With scalar-relativistic r²SCAN, we obtain for a pair of neutral Na and Ba atoms in vacuum (lowest electronic state found, head-on collision, vs. center-of-mass energy) (remark: not checked against measurements) a distance of closest approach (at 1 eV) of 2.528 Å, a distance of closest approach (at 3 eV) of 2.137 Å, a distance of closest approach (at 10 eV) of 1.735 Å, a distance of closest approach (at 30 eV) of 1.385 Å, a distance of closest approach (at 100 eV) of 1.021 Å and a distance of closest approach (at 300 eV) of 0.769 Å.

With ωB97M-V//r²SCAN+rVV10, we obtain for dichlorobis(cyclopentadienyl)hafnium adsorbed on amorphous Si3N4 film surface with NH2 and NH site densities of 4.3 and 4.3 nm⁻², respectively (simulation cell cross-section 1.16 nm²) (remark: not checked against measurements; one patch of a glass that a learned potential made; the reference surface relaxed to a lower form; the slab has a lower form) a molecular adsorption energy (negative if bound) of -1.09 eV.

With ωB97M-V//ωB97X-D3(BJ), we obtain for the gas-phase dissociative ionization e⁻ + SnCl3(OAc) → SnCl2(OAc) + Cl⁺ + 2 e⁻ (remark: not checked against measurements) a thermochemical threshold energy at 0 K of 16.52 eV.

With optB88-vdW//r²SCAN+rVV10, we obtain for MoOCl4 adsorbed on a full inhibitor layer of ethanol (bound by EtOH + OH* → C2H5O* + H2O; 3.4 per nm²) on a-SiO2 with an OH site density of 4.1 sites/nm² (simulation cell cross-section 1.45 nm²) (remark: not checked against measurements; one patch of a glass that a learned potential made; the slab has a lower form) a molecular adsorption energy (negative if bound) of -0.86 eV.

Calculations on an m-HfO2 (-111) slab in vacuum (P21/c, 5 cation layers) (bare 2×1 slab) with one-shot HSE06 on r²SCAN+rVV10 orbitals and geometries (remark: not checked against measurements; the k-mesh can miss a band edge) yield an electron affinity (from the bulk band edge, mean of both faces) of 2.27 eV.

With HSE06 on r²SCAN geometries, we obtain for a Zn atom (bonded to 4 O; 3.61 Å from the defect) at interstitial H (charge -1; as H on metal; nearest metals Zn at 1.7 Å, In at 1.9 Å, Ga at 2.9 Å, In at 3.1 Å and Ga at 3.5 Å) in amorphous InGaZnO4 (cooled at 270 K/ps) (remark: such values missed their lab check; a learned potential made the glass; usually not the lowest form at this charge; includes a lasting rearrangement of the glass) a quadrupole coupling C_Q of ⁶⁷Zn of 43.0 MHz.

Calculations on an O atom (bonded to 1 In and 3 Zn; 3.18 Å from the defect) at an O vacancy (charge 0; the missing O was bonded to 1 In, 1 Ga and 2 Zn; nearest metals Ga at 1.7 Å, In at 1.9 Å, Zn at 2.0 Å, Zn at 2.6 Å and Ga at 2.8 Å) in amorphous In-Ga-Zn oxide (In:Ga:Zn = 2:1:3) with HSE06 on r²SCAN geometries (remark: such values missed their lab check; a learned potential made the glass; it may ionize in a larger cell) yield a quadrupole coupling C_Q of ¹⁷O of 2.95 MHz.

With r²SCAN+rVV10, we obtain for an Y_Zr–V_O pair at the 180° domain wall lying in the (100) plane of the polar o-phase (Pca2₁) of ZrO2 (with the tetragonal pattern reversed and the polar layers in register, charge +1, defect at (0, 0, 0) and (0.25, -0.25, -0.25) of the non-polar parent's cell, 3-fold O site, one defect per 51 Å² of wall, wall moving with oxygen crossing the cation plane) (remark: not checked against measurements) a barrier for the same area of wall without the defect of 0.077 eV.

Calculations on SiHI3* on Si-terminated TaSi2(10-12) with optB88-vdW//rev-vdW-DF2 (remark: the same calculation in rev-vdW-DF2 missed its lab check) yield an adsorption energy (negative if bound) of -0.77 eV and a formation energy (against HI(g), SiH4(g) and H2(g)) of -2.84 eV.

Calculations on Mn substituting for Ga in wurtzite gallium nitride (charge 0, spin 2, about C3v symmetry, nucleus: N with 4 Ga at 1.94 to 1.95 Å, 4.92 Å from the atom with the most spin, mean of 6 alike) with r²SCAN on HSE06 geometries (remark: in a test radical the isotropic part was over 25% off the all-electron value) yield an isotropic ¹⁴N hyperfine coupling a of 0.78 MHz and an axial ¹⁴N hyperfine coupling b (A∥ = a + 2b) of 0.12 MHz.

Calculations on AlMe3 adsorbed on bare TiN(111), ending in Ti (coverage 1.08 per nm², intact) with r²SCAN+rVV10 (remark: the program warned about an electronic state; the slab's magnetism is unchecked; the slab's magnetism is probably much exaggerated; at best metastable, as a reacted form is lower in r2SCAN+rVV10) yield a net Bader charge on the adsorbate of -2.05 e, a work function change on adsorption of -0.46 eV and a magnitude of the adsorbate's Hirshfeld spin moment of 0.14 μB.

With RPBE//rev-vdW-DF2, we obtain for the reaction 1/2 CoSi(s) + SiH2I2(g) → 1/2 CoSi2(s) + 1/2 SiI4(g) + H2(g) (remark: not checked against measurements) an electronic reaction energy of -0.01 eV, a reaction free energy with each gas at 1 bar (200 °C) of -0.19 eV, a reaction free energy with each gas at 1 bar (300 °C) of -0.22 eV and a reaction free energy with each gas at 1 bar (400 °C) of -0.25 eV.

With TASK, we obtain for B19 AuCd [Pmma] (remark: not checked against measurements) a ballistic conductance per area (across the (111) plane) of 0.797 ×10¹⁵ S/m² and a ballistic conductance per area (mean over all planes) of 0.807 ×10¹⁵ S/m².

With ωB97M-V/SMD//B3LYP-D4 with no outer waters, we obtain for [SnCl4(H2O)2] (solvent: water) (singlet state, octahedral geometry) a lowest Wiberg bond order from Sn to Cl of 0.68, a highest Wiberg bond order from Sn to Cl of 0.69 and a Wiberg bond order from Sn to water of 0.28.

With r²SCAN+rVV10, we obtain for wurtzite AlN with 16.7% Ga and 16.7% Y on the cation sublattice (zero external stress, random alloy modelled by one Al32Ga8Y8N48 SQS, no domain walls) (remark: this method missed its lab check) a piezoelectric constant d33 of 8.6 pm/V, a piezoelectric constant d31 of -3.7 pm/V, a piezoelectric constant d15 of -4.4 pm/V and a piezoelectric constant d33,f of a clamped film (along c) of 5.67 pm/V.

With a mean-field microkinetic model on r²SCAN+rVV10//rev-vdW-DF2 (worse than guessing on published processes), we obtain for molybdenum thermal ALD on the Mo(110) surface by alternating MoO2F2 and CO pulses (doses: 10 Pa for 2 s then 100 Pa for 10 s, with 5 s purges) (remark: this model missed its lab check; saturation is unsure, as dense layers rebuild the surface; no growth of Mo; that may be false, as this functional puts deposition too far uphill) a net Mo growth per cycle (200 °C) of 0.00 atoms/nm².

Calculations on the tetragonal (P42/nmc) phase of ZrO2 with cation-site La on 3.12% of cation sites and anion-site Cl on 1.56% of anion sites (zero external stress, random alloy modelled by one Zr31LaO63Cl SQS) with r²SCAN+rVV10 (remark: the tetragonal cell is distorted, and is tetragonal only on average) yield an effective coordination number of Cl of 3.8 and a mean bond length of Cl of 2.574 Å.

Calculations on Re on Ti's site in free-standing monolayer TiS3 with HSE06 (remark: depends on the cell's size; a hybrid suits the metal reservoir poorly; a lower bound, as the guest's own compounds aren't counted; not checked against measurements) yield a formation energy when neutral (Ti-rich, with Re from hcp Re) of 4.13 eV and a formation energy when neutral (S-rich, with Re from hcp Re) of -0.35 eV.

Calculations on a single sulfur atom on the (111) face of nickel with transition-state theory on r²SCAN+rVV10 with RPBE's prefactor (remark: this method missed its lab check on barriers) yield a rate per path of hopping in the easiest direction (25 °C) of 2.8e+07 s⁻¹, a rate per path of hopping in the easiest direction (100 °C) of 3.2e+08 s⁻¹, a rate per path of hopping in the easiest direction (250 °C) of 5.1e+09 s⁻¹ and a rate per path of hopping in the easiest direction (400 °C) of 2.4e+10 s⁻¹.

With r²SCAN+rVV10//rev-vdW-DF2, we obtain for SiHBr* dissociation to SiBr* + H* at the (110) surface of tungsten (remark: not checked against measurements) a reaction energy (each species adsorbed separately) of -0.58 eV.

With r2SCAN, we obtain for V_O defect in amorphous In-Ga-Zn oxide, In/Ga/Zn = 1/3/6 (averaged over sites, E_F = CBM, ½O2 reference) (remark: a learned potential made the glass; not checked against measurements) a formation energy (charge +2) of 3.55 eV.

With r²SCAN+rVV10, we obtain for the band of the scissor of CH2 bonded to C and N (mixed with the antisymmetric deformation of CH3 bonded to C; antisymmetric deformation of CH3 bonded to N; 3 modes per cell) at the reacting site after the step O-H* + Hf(NEtMe)4 → O-Hf(NEtMe)3* + HNEtMe on (2×1)-reconstructed Ge(100) surface with each dimer capped by one OH and one H and all OH on the same side of the row (supercell cross-section 1.3 nm²) (remark: the product may have lower forms) a share of the named motion in the band of 49 %.

Calculations on the reaction GeCl4(g) → GeCl3* + Cl* (dissociative adsorption; GeCl3 goes to the Ge atom and Cl to the Si atom) at the two atoms of one dimer (bare Si and bare Ge) on otherwise hydrogen-terminated Si(001) 2x1 surface (periodic surface cell, 2.36 nm²) with RPBE//r²SCAN+rVV10 (remark: r2SCAN+rVV10 missed its lab check on barriers) yield an activation barrier (from the adsorbed state) of 0.16 eV, a transition-state energy (relative to the separated reactants) of 0.37 eV, a reverse barrier of 2.26 eV and an overall barrier (largest rise from any state to a later one) of 0.37 eV.

Calculations on an O atom (bonded to 1 In and 2 Ga at 1.83 to 2.05 Å) in amorphous In-Ga-Zn oxide (In:Ga:Zn = 1:1:2) (defect-free, quenched sample 5) with r2SCAN (remark: such values missed their lab check; a learned potential made the glass) yield a quadrupole coupling C_Q of ¹⁷O of 5.13 MHz and a field-gradient asymmetry η of 0.20.

Calculations on BCl2* dissociation to BCl* + Cl* at the (111) surface of rhodium with harmonic transition-state theory on optB88-vdW//rev-vdW-DF2 (remark: the same calculation in rev-vdW-DF2 missed its lab check on barriers) yield a log10 of the forward rate constant in s⁻¹ (200 °C) of 11.3, a log10 of the forward rate constant in s⁻¹ (300 °C) of 11.6, a log10 of the forward rate constant in s⁻¹ (400 °C) of 11.8 and a log10 of the backward rate constant in s⁻¹ (300 °C, per site at unit coverages) of 4.2.

With a collision-limit estimate on ωB97M-V//PBE0-D3(BJ), we obtain for the gas-phase reaction Al(NMe2)2(OiPr) → Al(NMe2)2 + OiPr (remark: not checked against measurements) a log10 of an upper bound on the high-pressure rate constant in s⁻¹ (200 °C) of -34.9, a log10 of an upper bound on the high-pressure rate constant in s⁻¹ (300 °C) of -25.3 and a log10 of an upper bound on the high-pressure rate constant in s⁻¹ (400 °C) of -18.5.

With HSE06, we obtain for H in an interstitial position in 2H-tungsten diselenide (2H polytype, at the measured lattice, charge +1, D3h symmetry, local vibrational mode: the 2nd highest of 2) a harmonic wavenumber of 774 cm-1.

With transition-state theory on CCSD(T)//PBE0-D3(BJ), we obtain for the gas-phase reaction AsH2(NEt2) → AsH3 + EtN=CHMe (remark: not checked against measurements) a log10 of the high-pressure rate constant in s⁻¹ (200 °C) of -23.4, a log10 of the high-pressure rate constant in s⁻¹ (300 °C) of -17.0 and a log10 of the high-pressure rate constant in s⁻¹ (400 °C) of -12.5.

With PBE0-D3(BJ)//ωB97X-D3(BJ), we obtain for the gas-phase dissociation BMe2I → BMe2 + I (remark: not checked against measurements) a bond dissociation energy at 0 K of 3.68 eV.

Calculations on the 180° domain wall on (10-10) in wurtzite MgTe (the zigzag inversion boundary IDB*) with HSE06 on r²SCAN+rVV10 geometries (remark: not checked against measurements) yield a wall energy of 62.9 mJ/m² and a barrier for the whole wall to move one step of 155.3 mJ/m².

Calculations on Cu substituting for Ti in anatase (titanium dioxide) (ground-state configuration in each charge state) with r2SCAN (remark: not checked against measurements) yield a relaxation volume (charge -2, Fermi level at the valence band top) of 2.2 Å³ and a relaxation volume (charge -2, Fermi level at the conduction band bottom) of 3.3 Å³.

Calculations on YAuIn [P-62m] (geometry optimized at the r²SCAN level) with LAK + Boltzmann transport with a constant mean free path (remark: not checked against measurements) yield a transverse orbital magnetoresistance Δρ/ρ (averaged over three axes, with field times mean free path at 100 T nm) of 1.2 %, a transverse orbital magnetoresistance Δρ/ρ (averaged over three axes, with field times mean free path at 1000 T nm) of 34 %, a longitudinal orbital magnetoresistance Δρ/ρ (averaged over three axes, with field times mean free path at 100 T nm) of 0.58 % and a longitudinal orbital magnetoresistance Δρ/ρ (averaged over three axes, with field times mean free path at 1000 T nm) of 12 %.